According to LDA, CuGa2PSe2 [I-4m2] has an enthalpy of formation of -0.45 eV atom⁻¹.

According to HSE06, PbCdTeSe [P4/mmm] (remark: doubtful: it includes the strain energy of another functional's geometry) has an enthalpy of formation of -0.42 eV atom⁻¹.

According to r2SCAN, Ga₄BP₅ [R3m] has an enthalpy of formation of -0.36 eV atom⁻¹.

At the vdW-DF level, intermetallic CoCu₆ [C2/m] (remark: doubtful: it includes the strain energy of another functional's geometry) shows an enthalpy of formation of 0.13 eV atom⁻¹.

At the MACE-MPA-0 (machine-learned potential) level, Mg3CuO4 [R-3m] shows an enthalpy of formation of -2.22 eV atom⁻¹.

At the r2SCAN level, Sr₃Sc₃Ge₂NbO₁₄ [P321] shows an enthalpy of formation of -3.13 eV atom⁻¹.

At the r²SCAN+rVV10 level, the hafnium titanium tin sulfide HfTiSnS₆ [R3̄] shows an enthalpy of formation of -1.28 eV atom⁻¹.

At the rVV10 level, NbMoSe4 [Pm] shows an enthalpy of formation of -0.69 eV atom⁻¹.

According to PBEsol, intermetallic CeNiMg₃Al [Cmcm] has an enthalpy of formation of -0.08 eV atom⁻¹.

According to HSE06, Cs₂K₂Mg₄Sb₃As [I4mm] has an enthalpy of formation of -0.69 eV atom⁻¹.

At the HSE06+D3(BJ) level, PtMo2Se4Te2 [P-6m2] (remark: doubtful: it includes the strain energy of another functional's geometry) shows an enthalpy of formation of -0.45 eV atom⁻¹.

According to PBEsol, B₃Al₄As₆P [Imm2] has an enthalpy of formation of -0.10 eV atom⁻¹.

According to r²SCAN+D3(BJ), Ti₃S₃SeTe₂ [Cm] has an enthalpy of formation of -1.15 eV atom⁻¹.

At the MACE-MPA-0 (machine-learned potential) level, intermetallic Nb₃Mo₂Rh [Cmmm] shows an enthalpy of formation of -0.22 eV atom⁻¹.

At the HSE06 level, intermetallic MoCo₂CuAl₄ [R3̄m] (remark: doubtful: it includes the strain energy of another functional's geometry) shows an enthalpy of formation of -0.15 eV atom⁻¹.

At the HSE06 level, AlTa2W5 [Pm] shows an enthalpy of formation of -0.02 eV atom⁻¹.

At the LAK level, intermetallic V₅Ta [P6̄2m] (remark: doubtful: it includes the strain energy of another functional's geometry) shows an enthalpy of formation of 0.32 eV atom⁻¹.

According to LDA, intermetallic TiPt₂Al [P4/mmm] (remark: doubtful: it includes the strain energy of another functional's geometry) has an enthalpy of formation of -0.98 eV atom⁻¹.

According to LDA, BaSr₂GaO₄F [I4/mcm] (remark: doubtful: it includes the strain energy of another functional's geometry) has an enthalpy of formation of -3.06 eV atom⁻¹.

At the SevenNet-0 (machine-learned potential) level, the strontium iridium cobalt silicide Sr₂IrCoSi₂ [P4̄m2] (remark: doubtful: it relaxed to a cell whose proportions differ from the given one's by over 8%) shows an enthalpy of formation of -0.62 eV atom⁻¹.

At the MS-PBEl level, the iron aluminum sulfide Fe₂AlS₂ [I4/mmm] shows an enthalpy of formation of 0.04 eV atom⁻¹.

At the PET-OMat-S (machine-learned potential) level, In₂B₂PSb₃ [P4̄m2] shows an enthalpy of formation of 0.27 eV atom⁻¹.

According to HSE06, intermetallic Na₂Zn₇Al [P4̄m2] has an enthalpy of formation of 0.06 eV atom⁻¹.

According to SevenNet-l3i5 (machine-learned potential), Cs3NbO4 [I-42m] has an enthalpy of formation of -2.11 eV atom⁻¹.